Formula & Symmetry & Case & Theory & Result \\
\hline
CsAlAsH & P3m1 & - & SCAN & m$_{e}$* 0.21 mₑ \\
Nb$_{2}$Se & P4/nmm & biaxially strained by +1% in the (001) plane & HSE06+D3(BJ) & theoretical energy band gap 0.00 eV \\